Relaxed structures from a DFT study of the aqueous cleavage of the In-O bond of [In(OH)3-OSi(OH)3]⁻ (a cluster model of a silicate of In) by acid hydrolysis with H3O⁺; 3 further explicit waters, hydrolysis

They can include metastable forms and fragments. Learned potentials proposed many of the starting structures.

The reactants' complex (15 H, 1 In, 11 O and 1 Si atoms, singlet), relaxed in B3LYP-D4 in a continuum of water:
28
pbc="F F F"
O 2.725 -1.188 -0.633
Si 1.701 -0.109 -1.379
O 2.103 1.432 -0.986
O 1.941 -0.323 -2.991
O 0.228 -0.486 -0.868
In -0.51 -0.125 1.111
O -1.659 -2.089 0.835
O -1.545 -2.19 -1.835
O -1.265 3.306 -0.001
O 1.298 -1.462 1.721
O -1.261 -0.184 3.047
O -2.348 0.871 0.166
O 0.55 1.746 1.134
H 3.681 -1.042 -0.69
H 1.624 1.71 -0.149
H 1.526 0.306 -3.6
H -2.555 -2.059 1.209
H -0.799 -1.559 -1.629
H -0.493 2.843 0.442
H -1.763 -2.276 -0.139
H 1.975 -1.468 1.002
H 1.756 -1.157 2.521
H -1.06 0.655 3.489
H -0.942 3.565 -0.877
H -1.124 -2.982 -2.201
H -2.091 1.819 -0.023
H -2.569 0.476 -0.693
H 0.877 1.974 2.017
